Computed values

r2SCAN ΔSCF predicts that the Mg_In-Mo_In associate in bixbyite In2O3 [Ia-3] (charge +2, on the In site with 6 O at 2.18 Å and the In site with 6 O at 2.13 to 2.23 Å, atom: Mg with 6 O at 2.03 to 2.51 Å, part of the defect) (remark: such values missed their lab check, which had only other elements; the frozen core may make Mg's shifts 10 to 20% too large) has a Mg 2p core-level shift with respect to Mg_In in the -1 charge state of 1.28 eV, an initial-state contribution to the Mg 2p core-level shift relative to substitutional Mg on the In site in charge state -1 of 1.28 eV and a final-state contribution to the Mg 2p core-level shift relative to Mg on the In site in charge state -1 of 0.00 eV.
HSE06-D3(BJ)//r2SCAN+rVV10 gives the etch step *PH + HF(g) → F (on 1 Ga) + *PH-H (HF splitting its H-F bond; once the site has reacted with 1 HF) on bare GaP(110) surface (1.25 nm² cell) (remark: not checked against measurements; other bonds change too) a ΔE of the same dissociation (separated reactants → most stable product found, not necessarily bonded as written) of -0.42 eV.
harmonic transition-state theory on optB88-vdW//rev-vdW-DF2 predicts that the reaction HCOOH* → COOH* + H* on Ru(0001) precovered with 3.1 Me-amd per nm² (1.59 nm² cell, Me-amd: N,N'-dimethylacetamidinate) (remark: the same calculation in rev-vdW-DF2 missed its lab check on clean surfaces' barriers) has a log10(k1/s⁻¹), forward step, T = 200 °C of 7.5, a log10(k1/s⁻¹), forward step, T = 300 °C of 8.2, a log10(k1/s⁻¹), forward step, T = 400 °C of 8.7 and a log10(k_rev/s⁻¹) at 300 °C, per site at unit coverages of 2.5.
HSE06-D3(BJ)//r2SCAN+rVV10 predicts that the etch step (*N)2(*NH)SiF + HF(g) + H2O(g) → (*N)(*NH)SiF2 + *NH + H2O(g) (HF breaking the Si-N back bond (to *N), with H2O as the proton's relay) on β-Si3N4(0001) with 6.0 F and 6.0 NH per nm² (1.50 nm² cell) (remark: one edge is a state of the slab's back) has a computed electronic band gap of the thin slab prior to the step, with surface states included of 4.98 eV, a vacuum-aligned HOMO level of the starting slab of -6.93 eV, a position of the slab's lowest empty level prior to reaction, with the vacuum level set to zero of -1.95 eV, a computed Eg (thin slab with surface states, after the step, any gaseous product desorbed) of 5.03 eV, a highest occupied energy level of the slab relative to vacuum after the reaction step and removal of any gaseous product of -6.92 eV and a slab LUMO energy vs. vacuum after reaction, with any gas-phase product removed of -1.89 eV.
RPBE on r2SCAN+rVV10 geometries predicts that the Au/o-Hf0.5Zr0.5O2/Au stack in short circuit ((001)-oriented Pca2_1 film, (110)-oriented metal) (8 cation planes thick, ordered alloy, fcc Au strained to fit the film, abrupt single-domain model, polarization counted from cubic fluorite) (remark: not checked against measurements; the electrode is strained by up to 6.0%; an electrode reconstructed) has an out-of-plane electric field Ez inside the film (negative if antiparallel to P) of 0.4 MV/cm.
B3LYP-D4/C-PCM predicts that the initial intermediate of aqueous acid hydrolysis with H3O⁺ of the Si-O bond in Si(OH)F2-OSiH3, a cluster model for SiO2 (4 further explicit waters, etchant at 1 mol/L, associative path; at this point: adduct) has a Si(central)–O(leaving) bond length of 1.638 Å.
HISS predicts that an interface-adjacent O vacancy for o-HfO2(100) on a-SiO2 (5.8 Å into the orthorhombic HfO2 from interface 1, total charge 0, reaction: among the atoms of the O vacancy + H2, a step that breaks Hf-H and forms Hf-H and Hf-H) (remark: one path at one site in one model; a more direct path may be much lower; a doubtful saddle; no saddle lies above both ends; not checked against measurements) has a reverse reaction barrier of 0.92 eV.
harmonic transition-state theory on r2SCAN+rVV10//rev-vdW-DF2 predicts that cyclo[CH2CH2CH2CH2CH2CH2CH2CH]* → cyclo[CH2CH2CH2CH2CH2CH2CHCH]* + H* on Al/Cu-terminated θ-CuAl2(101) (remark: the same calculation in rev-vdW-DF2 missed its lab check on barriers) has a log10(k1/s⁻¹), forward step, T = 200 °C of 2.1, a log10(k1/s⁻¹), forward step, T = 300 °C of 4.1, a log10(k1/s⁻¹), forward step, T = 400 °C of 5.5 and a log10(k_rev/s⁻¹) at 300 °C, per site at unit coverages of 6.4.